Computed values

Task: estimate the HSE06 on r2SCAN geometries result for an O atom (neighbours Ga at 1.85 Å (which has 4 O), Zn at 1.98 Å (4 O), Zn at 2.00 Å (4 O), Zn at 2.29 Å (4 O); 2.15 Å from the defect) at an O vacancy (charge +2; the missing O was bonded to 1 Ga and 2 Zn; nearest metals Zn at 1.9 Å, Zn at 2.0 Å, Ga at 2.2 Å, Zn at 3.3 Å and Ga at 3.5 Å) in InGaZnO4 (amorphous, low density, 5.24 g/cm³) (remark: such values missed their lab check; a learned potential made the glass).
Answer: quadrupole coupling C_Q of ¹⁷O -3.40 MHz and field-gradient asymmetry η 0.62